Calculated properties

Compound, Symmetry, Case, Theory, Remark, Result
Al₂NP, P3m1, "silicon on the phosphorus site, 1 in 9", DFT-HSE06, -, theoretical energy gap between occupied and unoccupied states 0.000 eV
Pb2CdSn3Te6, P4/mmm, "neutral Cd-on-Te antisite (next to 1 Cd, 1 Pb and 4 Sn), 24-atom cell", DFT-PBEsol, -, theoretical energy gap between occupied and unoccupied states 0.000 eV
HfSn₃S₈, Cm, "neutral tin self-interstitial, 24-atom cell", r²SCAN+D3(BJ), -, theoretical energy gap between occupied and unoccupied states 0.000 eV
t-Se, -, "phosphorus substitutional, 3.7% P", DFT (LDA), doubtful: it relaxed to a cell whose proportions differ from the given one's by over 8%, theoretical energy gap between occupied and unoccupied states 0.000 eV
half-Heusler ScNiSb, F4̄3m, "gold on the nickel site, 1 in 8", mBJ, -, theoretical energy gap between occupied and unoccupied states 0.000 eV
hexagonal Li₃Sb, P6₃/mmc, "cadmium on the lithium site (9-fold site), 1 in 18", PBEsol+D3(BJ), -, theoretical energy gap between occupied and unoccupied states 0.000 eV
wurtzite CdS, P63mc, "Sb substituting for S, 1 in 18", PBE0, -, theoretical energy gap between occupied and unoccupied states 1.198 eV; net spin magnetic moment per cell 1 Bohr magnetons; largest local spin magnetic moment μ_spin 0.276 Bohr magnetons
Ga2Se2S, P1, "As substituting for Se (site 1 of 4), 8.33% As", r²SCAN0, -, theoretical energy gap between occupied and unoccupied states 0.000 eV; net spin magnetic moment per cell 0.999 Bohr magnetons; largest local spin magnetic moment μ_spin 0.186 Bohr magnetons
ordered MoSe₁.₂₅Te₀.₇₅, P3m1, "antimony on the selenium site (site 2 of 5), 1 in 15", DFT-PBEsol, -, theoretical energy gap between occupied and unoccupied states 0.000 eV
W₃MoSSe₇, P3m1, "bismuth on the tungsten site (site 3 of 3), 1 in 9", DFT-PBE, -, theoretical energy gap between occupied and unoccupied states 0.000 eV
SnSe₂, -, "neutral tin antisite on the selenium site in a sheet, under +1.5% of biaxial strain in its plane, 36-atom cell", DFT-HSE06, -, theoretical energy gap between occupied and unoccupied states 0.751 eV
Ge₂Si, C2/m, "aluminum on the silicon site, 25% Al", GFN1-xTB (tight binding), -, theoretical energy gap between occupied and unoccupied states 0.000 eV
Sr2HfTiO6, I4/m, "Ni substituting for Ti, 1 in 4", DFT-PBEsol, doubtful, theoretical energy gap between occupied and unoccupied states 0.683 eV
Ag₂InGaO₄, P6̄m2, "nitrogen on the oxygen site (site 2 of 4), 12.5% N", B3LYP+D4, "doubtful: the moment doesn't fit the electron count, so bands are partly filled on this k-mesh", theoretical energy gap between occupied and unoccupied states 0.000 eV; net spin magnetic moment per cell 0.600 Bohr magnetons; largest local spin magnetic moment μ_spin 0.485 Bohr magnetons
InGa2Sb3, P3m1, -, DFT-HSE06, -, theoretical energy gap between occupied and unoccupied states 0.137 eV
Pb₅SnS₃Se₃, P1, "bromine on the sulfur site (next to 5 Pb and 1 Sn), 1 in 6", SCAN, -, theoretical energy gap between occupied and unoccupied states 0.000 eV